Calculated properties

At the HSE12s level, a Na atom occupying a Nb lattice site (Na_Nb) (12-fold site) in Nb₃B₄ [C2/m] (1-in-15 replacement) shows a N(E) within ~0.4 eV of EF of 0.184 states/eV per atom.

According to r²SCAN, a neutral Al antisite on the Fe site (Al_Fe) (site 2 of 2) in Fe₆AlGe [P6̄m2] (24 atoms/cell) has a N(E) within ~0.4 eV of EF of 0.557 states/eV per atom, a spin polarization near the Fermi level of -36.27 %, a cell spin magnetic moment of 42.3 μ_B and a largest on-site spin moment of 2.669 μ_B.

According to GGA-PBEsol, an Y atom occupying a Ba lattice site (Y_Ba) in Ba₆Pt₂Au [P3̄1m] (1-in-18 replacement) has a N(E) within ~0.4 eV of EF of 0.682 states/eV per atom.

At the HSE level, a Mg atom occupying an Ag lattice site (Mg_Ag) in AgZn₇Ga₄ [P3̄m1] (1-in-4 replacement) shows a N(E) within ~0.4 eV of EF of 0.246 states/eV per atom.

According to GGA-PBEsol, the neutral Mg vacancy (V_Mg) in Ba₃CaMg [Cmcm] (30 atoms/cell) has a N(E) within ~0.4 eV of EF of 1.469 states/eV per atom.

According to PBEsol+D3(BJ), CdZnPb₂As₄ [I4̄] has a N(E) within ~0.4 eV of EF of 0.132 states/eV per atom.

According to rVV10, 1T-VSe2 [P-3m1] has a N(E) within ~0.4 eV of EF of 0.702 states/eV per atom, a spin polarization near the Fermi level of 28.43 % and a largest on-site spin moment of 0.842 μ_B.

At the r²SCAN level, the neutral N vacancy (V_N) in Ti₄AlSiN₂ [P6̄m2] (32 atoms/cell) shows a N(E) within ~0.4 eV of EF of 0.492 states/eV per atom.

At the r²SCAN+D4 level, the neutral Al vacancy (V_Al) (next to 8 Ag and 4 Al) in Ag₆Al₅ [Cm] (33 atoms/cell) shows a N(E) within ~0.4 eV of EF of 0.296 states/eV per atom.

At the HSE level, an As atom occupying an Al lattice site (As_Al) in Hf₃AlN [Cmcm] (1-in-6 replacement) shows a N(E) within ~0.4 eV of EF of 0.365 states/eV per atom.

At the r²SCAN+SOC level, Al substituting for Si in Ta2Ni2GeSi [Pmc21] (1 in 4) shows a N(E) within ~0.4 eV of EF of 0.564 states/eV per atom.

According to r²SCAN, a neutral Ru vacancy (next to 2 Mo, 5 Ru, 2 Ta and 4 W) in Ta2W2MoRu5 [P2/m] (30-atom cell) has a N(E) within ~0.4 eV of EF of 0.570 states/eV per atom.

According to r²SCAN, TiNbCoSi₂ [C2/m] has a N(E) within ~0.4 eV of EF of 0.576 states/eV per atom.

At the GGA-PBEsol level, PdPtNiTe₆ [P312] shows a N(E) within ~0.4 eV of EF of 0.473 states/eV per atom and a mixing energy relative to Pd₂NiTe₆ and Pt₂NiTe₆ in the P3̄1m structure of 1.188 meV/atom.

At the r²SCAN level, NbMn₄In [F4̄3m] shows a N(E) within ~0.4 eV of EF of 0.590 states/eV per atom, a spin polarization near the Fermi level of -14.62 % and a largest on-site spin moment of 3.848 μ_B.

At the MS-PBEl level, Sb substituting for Cu in Ag2CuSiS4 [I-4] (1 in 4) shows a N(E) within ~0.4 eV of EF of 0.470 states/eV per atom.

At the TASK level, a Pb atom occupying an Al lattice site (Pb_Al) (next to 6 Al and 6 Cr) in HfCrAlC [P6̄m2] (1-in-8 replacement) shows a N(E) within ~0.4 eV of EF of 0.322 states/eV per atom, a spin polarization near the Fermi level of 13.66 %, a cell spin magnetic moment of 17.08 μ_B and a largest on-site spin moment of 2.674 μ_B.

At the GGA-PBEsol level, HfTiMn₄ [F4̄3m] shows a N(E) within ~0.4 eV of EF of 1.213 states/eV per atom, a spin polarization near the Fermi level of 22.48 % and a largest on-site spin moment of 0.682 μ_B.

At the SOGGA level, Rh₅Ge₇ [I4mm] shows a N(E) within ~0.4 eV of EF of 0.418 states/eV per atom.

At the r²SCAN+SOC level, the neutral Si vacancy (V_Si) in Pt₂GaSi [P2₁/m] (32 atoms/cell) shows a N(E) within ~0.4 eV of EF of 0.289 states/eV per atom.

At the HSE03 level, La₂NiS [Cmcm] shows a N(E) within ~0.4 eV of EF of 0.639 states/eV per atom.

At the LDA level, a neutral Ca antisite on the Mg site (Ca_Mg) in CaMgIn [P31m] (27 atoms/cell) shows a N(E) within ~0.4 eV of EF of 0.612 states/eV per atom.

According to SCAN+rVV10, Ta₃TiMo₅ [Cm] has a N(E) within ~0.4 eV of EF of 0.775 states/eV per atom.

According to r²SCAN, the neutral Cr vacancy (V_Cr) in CrTiHfN₃ [P3m1] (24 atoms/cell) (remark: not the ground state) has a N(E) within ~0.4 eV of EF of 0.299 states/eV per atom, a spin polarization near the Fermi level of -9.86 %, a cell spin magnetic moment of 6.064 μ_B and a largest on-site spin moment of 2.307 μ_B.

According to r²SCAN, W substituting for Nb in NbIr [P4/mmm] (12.5% W) has a N(E) within ~0.4 eV of EF of 0.659 states/eV per atom.

At the HSE12s level, a Mo atom occupying a Ta lattice site (Mo_Ta) (site 5 of 7) in Ta₇WC₄ [Pm] (1-in-14 replacement) shows a N(E) within ~0.4 eV of EF of 0.290 states/eV per atom.

According to GGA-PBEsol, a Cu atom occupying an Au lattice site (Cu_Au) (next to 6 Al and 4 Au) in Au₃Al₂ [Pnma] (1-in-24 replacement) has a N(E) within ~0.4 eV of EF of 0.228 states/eV per atom.

At the r²SCAN level, Te substituting for P in NiAs-type AlP [P63/mmc] (1 in 18) shows a N(E) within ~0.4 eV of EF of 0.066 states/eV per atom.

At the HSE level, the neutral Ta vacancy (V_Ta) (site 4 of 5) in Ta₁₄WMo [P4/mmm] (32 atoms/cell) shows a N(E) within ~0.4 eV of EF of 0.928 states/eV per atom.

At the r²SCAN level, SrCu₁₂ [C2/m] shows a N(E) within ~0.4 eV of EF of 0.311 states/eV per atom.

At the GGA-PBEsol level, a Ni atom occupying a Pd lattice site (Ni_Pd) (site 2 of 5) in MnPd₁₁ [Immm] (1-in-33 replacement) (remark: not the ground state) shows a N(E) within ~0.4 eV of EF of 1.436 states/eV per atom, a spin polarization near the Fermi level of 3.10 %, a cell spin magnetic moment of 17.47 μ_B and a largest on-site spin moment of 3.893 μ_B.

At the r²SCAN level, La₅As₄S [Fmmm] shows a N(E) within ~0.4 eV of EF of 0.240 states/eV per atom.